DFT results

rock-salt LuSe in Fm-3m / r²SCAN / formation enthalpy: -1.7 eV/atom
ZrAsS in Immm / HSE06+D3 / formation enthalpy: -1.5 eV/atom
orthorhombic LiNi₂GaO₄ in Cmmm / r2SCAN+U / formation enthalpy: -1.8 eV/atom
orthorhombic NbAu in Cmme / r²SCAN / formation enthalpy: -0.1 eV/atom